DFT results

gaseous TiCl4(NH3) (name: amminetetrachlorotitanium) was studied in ωB97M-V//ωB97X-D3(BJ) (remark: not checked against measurements; far from the other functionals), where its electron affinity (adiabatic) equals 2.89 eV and its vertical detachment energy of the anion equals 3.30 eV.

gaseous WCl4(OH2) (name: aquatetrachlorotungsten) was studied in ωB97M-V//ωB97X-D3(BJ) (remark: not checked against measurements), where its electron affinity (adiabatic) equals 2.28 eV.